r²SCAN gives monoclinic K4LiSn2N3 (No. 5) a formation energy of -0.20 eV/atom.

r2SCAN+rVV10 gives triclinic PtSi2O6 (No. 2) a formation energy of -2.15 eV/atom.

r²SCAN gives orthorhombic Y3ScSi3 (No. 63) a formation energy of -0.82 eV/atom.

r²SCAN gives tetragonal KDy2AlO5 (No. 140) a formation energy of -3.32 eV/atom.

r²SCAN gives rhombohedral GeV2O7 (No. 167) a formation energy of -2.28 eV/atom.

r²SCAN gives half-Heusler LiMgP (F-43m) a formation energy of -0.90 eV/atom.

r2SCAN+rVV10 predicts that monoclinic Pb2ZrO5 (No. 14) has a formation energy of -2.11 eV/atom.

r²SCAN predicts that tetragonal YAlB4 (No. 123) has a formation energy of -0.37 eV/atom.

r²SCAN predicts that hexagonal Re3FeIr2 (No. 187) has a formation energy of -0.07 eV/atom.

r2SCAN+rVV10 gives tetragonal BaCaGeTe4 (No. 82) a formation energy of -1.09 eV/atom.

r2SCAN+U gives tetragonal CuO (No. 127) a formation energy of -0.76 eV/atom. In the lab, CuO (tenorite, C2/c) shows a formation enthalpy of -157.3 kJ/mol (298 K).

r2SCAN+U gives monoclinic Ca3ZnCoO6 (No. 15) a formation energy of -2.35 eV/atom.

r²SCAN gives hexagonal Y4Sc5Zr2Rh9B16 (No. 187) a formation energy of -0.87 eV/atom.

r²SCAN gives orthorhombic YPO4 (No. 63) a formation energy of -3.20 eV/atom.

r2SCAN+U predicts that monoclinic V3Si2O8 (No. 7) has a formation energy of -2.73 eV/atom.

r²SCAN predicts that orthorhombic ordered Ga0.5Al1.5O3 (No. 33) (nonmagnetic calculation) has a formation energy of -2.98 eV/atom.

r²SCAN predicts that monoclinic Mn3Co2Ge5 (No. 11) has a formation energy of -0.10 eV/atom.

r²SCAN predicts that cubic K4Sr4PtTi3Ru4O24 (No. 215) has a formation energy of -2.19 eV/atom.

r2SCAN+rVV10 gives monoclinic FeAuF5 (No. 15) a formation energy of -1.88 eV/atom.

r²SCAN gives tetragonal Co2Pd3Be4 (No. 139) a formation energy of -0.42 eV/atom.

r²SCAN predicts that tetragonal CrGe3 (No. 136) has a formation energy of 0.23 eV/atom.

r²SCAN predicts that monoclinic CsMnIrH6 (No. 14) has a formation energy of -0.35 eV/atom.

r²SCAN predicts that chalcopyrite BeSiAs2 has a formation energy of -0.29 eV/atom.

r²SCAN predicts that cubic Fe3Ni (No. 223) has a formation energy of -0.03 eV/atom.